Simulation summary

At the rev-vdW-DF2 level, the reaction CO2* → CO* + O* on Ni-terminated δ-Ni2Si(100) (axes b < a < c) precovered with 5.7 CO per nm² (1.05 nm² cell) (remark: not checked against measurements) shows a ΔE of reaction with adsorbates at infinite separation of -0.67 eV.
At the r²SCAN+rVV10//rev-vdW-DF2 level, SiHF2* → SiF2* + H* on Si-terminated ZrSi2(021) (c < a < b) (remark: not checked against measurements) shows a ΔE of reaction with adsorbates at infinite separation of -0.47 eV.